Formula, Space group, System, Functional, Volume per atom [A^3/atom]
CoNiGeSi, Pmn21, ε_biax = -3.6% in the (001) plane, LDA, 11.5